Computed values

At the r2SCAN+U+rVV10 level, monoclinic HgTi₂I₆ (mercury titanium iodide) (C2/m, #12) shows a μ0M of 0.062 T.
According to r2SCAN+rVV10, monoclinic CsRb₂PuI₈ (cesium rubidium plutonium iodide) (P2/m, #10) has a magnitude of the Pu spin magnetic moment with spin-orbit coupling of 4.24 Bohr magnetons.